First-principles data

At the ωB97X-D3(BJ) level, gaseous Ru(C2H5)(NH2)(CO)2 shows a dipole moment μ of 3.12 D.
According to ωB97X-D3(BJ), gaseous SiHCl2NH2 has a dipole moment μ of 2.35 D.